Task: estimate the PBE0@PBE result for W4Se5Te3 [P3m1] (-1.2% biaxial strain in the (0001) plane).
Answer: calculated bandgap energy 1.6 eV

Task: estimate the AM05 result for ordered W0.25Mo0.75C [P63/mmc].
Answer: calculated bandgap energy 0.0 eV